RbLuZnSe3 in Cmcm was studied in the study of doping limits (r2SCAN+rVV10, against HSE06's band edges), where its n-type pinning energy below the CBM equals 0.68 eV and its p-type doping limit above the VBM equals -0.21 eV.